VNbTi [P4/nmm] | r2SCAN | DOS(E_F): 1.01 per eV per atom